Computed values

revTPSS predicts that Mg2GeSiO6 (space group Cc) (remark: doubtful: it includes the strain energy of another functional's geometry) has a ΔE$_{f}$ of -2.53 eV/atom.
TM gives orthorhombic ReMo$_{3}$S$_{4}$Se$_{4}$ (space group Pmm2) a D(E) averaged from about 0.4 eV below to about 0.4 eV above E$_{F}$ of 0.232 states/eV per atom.
DFT-r2SCAN gives a neutral mercury-site vacancy (site 2 of 3) in trigonal ZnHg$_{3}$Cd$_{2}$S$_{6}$ (space group P3m1) (relative to the pure elements, supercell of 48 atoms) (remark: doubtful) a ΔE$_{f}$ of 2.63 eV.
DFT-PBEsol predicts that the (010) surface of orthorhombic Ru$_{2}$GdB$_{2}$ (space group Fddd) (8.9 Å thin film) has a surface energy of 2.23 J/m2.
r2SCAN+D3(BJ) gives a neutral fluorine-site vacancy (next to 1 Ge and 1 V) in monoclinic Ge$_{2}$VF$_{8}$ (space group C2/m) (relative to the pure elements, supercell of 33 atoms) a ΔE$_{f}$ of 3.55 eV.
r2SCAN+D3(BJ) predicts that a neutral selenium-site vacancy in rhombohedral ordered In$_{0.5}$Ga$_{0.5}$S$_{0.75}$Se$_{0.25}$ (space group R3m) (relative to the pure elements, supercell of 32 atoms) has a ΔE$_{f}$ of 3.36 eV.
DFT-HSE06 predicts that a 2D slab of triclinic Ta$_{2}$NiF$_{12}$ (space group P$\bar{1}$) (number of layers: 2) has a theoretical bandgap energy of 6.35 eV.
SevenNet-l3i5 (machine-learned potential) predicts that rhombohedral RuCa$_{4}$O$_{6}$ (space group R$\bar{3}$c) has a modulus of rigidity (Hill average) of 42.50 GPa, a polycrystalline Young's modulus (Hill) of 112.7 GPa, a stiffness matrix element C11 of 141.9 GPa, a stiffness matrix element C12 of 80.89 GPa, a stiffness matrix element C13 of 75.76 GPa and a stiffness matrix element C33 of 245.0 GPa.